Simulation summary

According to transition-state theory on RPBE with PBEsol's prefactor, a single Ag atom adsorbed on Mo(100) (remark: the same calculation in r2SCAN+rVV10 missed its lab check on barriers) has a hopping rate per path in the easiest direction at 25 °C of 1.4e+06 s⁻¹, a hopping rate per path in the easiest direction at 100 °C of 2.3e+07 s⁻¹, a hopping rate per path in the easiest direction at 250 °C of 5.7e+08 s⁻¹ and a hopping rate per path in the easiest direction at 400 °C of 3.4e+09 s⁻¹.

At the transition-state theory on r2SCAN+rVV10 level, one CO2 molecule in glassy TiSi2O6 (at one cell's bottleneck, in a ring of 3 Ti, 3 Si and 6 O atoms, centred 2.28 Å from the nearest atom of the undisturbed glass, closest contact O to O 2.58 Å) (remark: not checked against measurements; a learned potential made the glass; may hold only below about 10^3 Pa; for the intact gas, which may also react with the glass; uncertain by an order of magnitude or more; a real film may be far more permeable) shows a decimal logarithm of the permeability P (mol m⁻¹ s⁻¹ Pa⁻¹) of that simulation cell in the dilute-gas limit at 25 °C of -29.4.

According to r²SCAN, Si_i in amorphous Ti37Al27C36 (geometry-optimized from the largest cavities, site average) (remark: not checked against measurements; a learned potential made the glass; an estimate, as the glass settled further at some sites) has a solution energy referenced to bulk Si of 0.26 eV.

According to RPBE on r2SCAN geometries, vacancy-assisted sodium migration in hafnium diboride (HfB2) (P6/mmm) (substitutional on the Hf site, paired with a Hf vacancy, chemical potentials limited by the elemental phases or spontaneous vacancy formation, competing compounds neglected) (remark: the same calculation in r2SCAN missed its lab check; may not be converged with the cell's size; diffusion in real samples may be far faster) has an activation energy of diffusion with equilibrium vacancies, Hf-rich of 10.08 eV and an activation energy of diffusion with equilibrium vacancies, B-rich of 7.14 eV.

According to RPBE on r2SCAN geometries, the recoil ejection of Mo from the surface of monolayer MoS2 containing Cl_S substitutional defects at 2.9 nm⁻² (outward kick perpendicular to the surface on the Mo atom (4 Mo-S plus 2 Mo-Cl surface bonds, 1.90 Å below the top atom), 1.40 nm² supercell at 0 K) (remark: not checked against measurements) has an unrelaxed removal energy of neutral Mo (all atoms fixed) of 8.49 eV.

At the r²SCAN level, V_O+H near the SiO2/relaxed Si0.5Ge0.5(001) interface (a-SiO2 side of interface 1, d = 0.0 Å) (remark: one site in one model; this method missed its lab check) shows a Si-H bond length, charge state -1 of 1.512 Å, a harmonic ν(Si-H) at charge state -1 of 2013 1/cm, an anharmonic Si–H stretch-mode frequency at charge state -1 of 1937 1/cm, a harmonic Si–²H stretching frequency, charge state -1 of 1448 1/cm and a Si-D stretch frequency including anharmonicity, defect charge -1 of 1409 1/cm.

At the DD-r2SCAN level, a technetium-for-magnesium substitution (TcMg) in magnesium oxide (MgO) (μ_tot(q = +2) = 3 μB, μ_tot(q = +1) = 2 μB) shows a (+2/+1) thermodynamic transition level above the valence band edge of 4.00 eV and a (+2/+1) thermodynamic transition level below the conduction band edge of 4.63 eV.

At the r2SCAN+rVV10 level, the etch step (*Ge)SiBr3 + HCl(g) → *GeH + SiBr3Cl(g) (HCl breaking the last Si-Ge back bond) on H-terminated Ge(111) (one H per surface Ge atom) (A_cell = 1.25 nm²) (remark: not checked against measurements) shows an E_ads of the reactant (negative if bound) of -0.21 eV, an E(separated products) − E(separated reactants) of -0.24 eV, a reaction energy before product desorption (relative to isolated reactants) of -0.55 eV and a desorption energy E_des of the volatile product of 0.31 eV.

According to binary-encounter-Bethe (BEB) theory on G0W0 levels//ωB97X-D3(BJ), gaseous CdCl (name: cadmium monochloride) (remark: not checked against measurements) has a Maxwell-averaged electron ionisation rate coefficient ⟨σv⟩ at Te = 2 eV of 3.9e-16 m³/s, a Maxwell-averaged electron ionisation rate coefficient ⟨σv⟩ at Te = 3 eV of 2.7e-15 m³/s, a Maxwell-averaged electron ionisation rate coefficient ⟨σv⟩ at Te = 5 eV of 1.5e-14 m³/s and a Maxwell-averaged electron ionisation rate coefficient ⟨σv⟩ at Te = 10 eV of 6.8e-14 m³/s.

According to rev-vdW-DF2//r2SCAN+rVV10, the reaction Sc* + 3 F* + 2 pyridine(g) → Sc vacancy + ScF3(py)2(g) (py = pyridine) at a top Sc atom (originally bonded to 6 F) on sixfold-coordinated site on ScF3(100) (1.62 nm² slab cell) (remark: not checked against measurements; includes a rearrangement of the surface; the vacancy's form may be peculiar to r2SCAN+rVV10) has an overall reaction energy, normalized per atom removed of 1.84 eV.

At the binary-encounter-Bethe (BEB) theory on G0W0 levels//ωB97X-D3(BJ) level, gaseous SeCl(NMe2) (name: chloro(dimethylamido)selenium) (remark: not checked against measurements) shows a 70 eV total electron ionisation (EI) cross-section of 16.2 Å², a 100 eV total electron ionisation (EI) cross-section of 15.5 Å², a 200 eV total electron ionisation (EI) cross-section of 12.0 Å², a 500 eV total electron ionisation (EI) cross-section of 6.87 Å² and a 1000 eV total electron ionisation (EI) cross-section of 4.12 Å².

At the PBEsol ΔSCF on r2SCAN+rVV10 geometries level, a Si atom (bonded to 3 H and N, and to O of the surface) of intact adsorbed trisilylamine on pristine (-111) facet of m-ZrO2 (surface coverage 0.75 nm⁻²) (remark: its lab check passed, but had no case like this; at best metastable, as a reacted form is lower) shows an EB(Si 2p3/2) (adsorbate-free surface E_vac = 0, calibrated to one experimental line) of 105.61 eV.

At the r2SCAN on HSE06 geometries level, Mg on Ga's site next to Zn on Ga's site in wurtzite GaN (P63mc) (charge 0, spin 1, about Cs symmetry, nucleus: N with 3 Ga at 1.92 to 1.94 Å and 1 Zn at 2.01 Å, 3.22 Å from the atom with the most spin, mean of 2 alike) (remark: probably depends on the cell's size; the sign means little, as η is near 1) shows a ¹⁴N nuclear quadrupole coupling constant of 0.25 MHz.

According to r2SCAN+rVV10//rev-vdW-DF2, the reaction Ni(Me-amd)2* → Ni(CH3NC(CH3)NCH2)(Me-amd)* + H* on Ni/Si-terminated NiSi(010) (axes b < a < c) (Me-amd: N,N'-dimethylacetamidinate) (remark: this method puts whole depositions too far uphill; the surface itself rearranges) has a reaction energy E_rxn, non-interacting separate adsorbates of -0.44 eV.

At the r2SCAN on HSE06 geometries level, a zinc-for-gallium substitution neighboring a zinc-for-gallium substitution (ZnGa–ZnGa) in β-gallium oxide (charge -1, spin 1/2, on the Ga site with 4 O at a mean 1.84 Å and the Ga site with 4 O at a mean 1.84 Å, about Cs symmetry, nucleus: Ga with 4 O at 1.83 to 1.86 Å, 3.28 Å from the atom with the most spin, mean of 2 alike) shows a ⁶⁹Ga quadrupole coupling constant of 14.5 MHz and a spin density integrated over the atom's Voronoi cell of -0.002 electrons.

At the harmonic transition-state theory on RPBE//rev-vdW-DF2 level, the reaction Ru(tmm)(CO)* → Ru(tmm)* + CO* on Al/Ru-terminated RuAl(110) (tmm: trimethylenemethane) shows a log10 kf(200 °C) in s⁻¹ of 9.7, a log10 kf(300 °C) in s⁻¹ of 10.2, a log10 kf(400 °C) in s⁻¹ of 10.6 and a log₁₀(k_−1/s⁻¹), reverse step, per site with θ = 1 for each reacting adsorbate, T = 300 °C of 7.5.

At the DD-PBE0 on r2SCAN+rVV10 geometries level, MgO (rock salt) with 2 of Mg substituted by Zr plus 2 Mg-site vacancies in 16 formula units (lowest in energy of the arrangements tried, relaxed to σij = 0, C2/m space group) (remark: not checked against measurements) shows a theoretical electronic band gap of 6.7 eV.

According to r2SCAN+rVV10, a free-standing (-111) film of 6 cation layers cut from monoclinic (P21/c) Hf0.5Zr0.5O2 (Hf and Zr in alternate planes, 2×1 cell, bare, doped with 1 Si for Hf per 88 Å² cell, dopants in the outermost cation layer) (remark: this method missed its lab check) has a segregation energy, E(Si at this site) − E(Si at slab center) of -1.315 eV per Si.

At the LAK on r2SCAN geometries level, a Zn atom (neighbours O at 1.94, 2.01 and 2.04 Å; H at 1.66 Å; nearest metal Zn at 2.73 Å; 1.66 Å from the defect) at an O vacancy holding two H (charge 0; as two H on metals; the missing O was bonded to 4 Zn; nearest metals Zn at 1.9 Å, Zn at 1.9 Å, Zn at 2.3 Å, Zn at 2.4 Å and Zn at 3.1 Å) in amorphous In-Zn oxide (In:Zn = 1:5) (remark: such values missed their lab check; a learned potential made the glass) shows a ⁶⁷Zn quadrupolar coupling constant C_Q of 9.7 MHz and an asymmetry parameter of the nuclear quadrupole interaction of 0.82.

At the HSE06-D3(BJ)//r2SCAN+rVV10 level, the reaction Ga(C2H5)2* → GaC2H5* + H* + C2H4(g) (β-hydride elimination; the group's β H atom goes to a surface In atom that is bonded to its site) at two bonded surface atoms (In-H and As-Ga(C2H5)2) on otherwise clean InAs(110) (1.57 nm² cell) (remark: not checked against measurements) shows a reaction energy to the separated products of 1.72 eV, a reaction energy, final state = products on the surface before desorption of 1.11 eV and an energy of desorption of the gaseous product of 0.61 eV.

According to HSE06 (partly with r2SCAN force constants) + T-matrix and Boltzmann transport, a potassium-for-silicon substitution (KSi) in β-silicon nitride (1E20 defects/cm3 of charge -3, K shifted off its lattice site (interstitial-like, adjacent vacancy), no phonon scattering by carriers, direction-averaged) (remark: the same calculation in r2SCAN missed its lab check on dopants that give free carriers; the defect's scattering is probably a little low; this method makes the pure crystal's conductivity far too high; rough, as a distortion around the defect is nearly unstable) has a lattice thermal conductivity κL at 300 K for a boundary mean free path of 20 nm of 15.3 W m⁻¹ K⁻¹, a lattice thermal conductivity κL at 300 K for a boundary mean free path of 100 nm of 27.8 W m⁻¹ K⁻¹ and a lattice thermal conductivity κL at 300 K for a boundary mean free path of 1000 nm of 47.8 W m⁻¹ K⁻¹.

According to HSE06 ΔSCF on r2SCAN+rVV10 geometries, a surface Al atom (bonded to 3 O, and to N of the adsorbate; 2.1 Å below the adsorbate-free surface's top heavy atom; one of 2 alike) beside the adsorbed product of the step O-H* + Hf(NEtMe)4 → O-Hf(NEtMe)3* + HNEtMe on chlorine-passivated α-Al2O3(0001), 5.1 terminal Cl + 5.1 bridging OH per nm² (surface coverage 0.73 nm⁻²) (remark: its lab check passed, but had no case like this; its calibration, in a metal, may not carry over; the product may have lower forms) has an EB(Al 2p3/2) (adsorbate-free surface E_vac = 0, calibrated to one experimental line) of 80.60 eV.

At the ωB97M-V/SMD//B3LYP-D4 with 12 explicit outer waters and a learned potential's vibrations level, the aqueous conversion of [Pb(C2H5O7P2)(H2O)3]⁻ (square pyramidal, singlet, ligand bound by 2 phosphoryl O, protonated at alcohol O and phosphoryl O) to [Pb(C2H5O7P2)(H2O)3]⁻ (pentagonal pyramidal, singlet, ligand bound by 3 phosphoryl O, protonated at alcohol O and phosphoryl O) (ligand, in any protonation state: 1-hydroxyethane-1,1-diphosphonate) (remark: not checked against measurements; unsure by about 10 kJ/mol) shows a standard Gibbs energy change at 25 °C of 25.0 kJ/mol.

At the DD-RSH-CAM level, a gold interstitial defect (Au_i) in bromellite (beryllium oxide) (remark: a lower state may be missing; spin-orbit coupling matters here, and is left out; the carriers may be the host's own; less sure for a partly filled d or f shell; the host's gap may be too wide; the guest may have taken a host atom's site; this method missed its lab check) shows a (+1/-1) thermodynamic transition level above the valence band edge of 7.35 eV and a (+1/-1) thermodynamic transition level below the conduction band edge of 4.32 eV.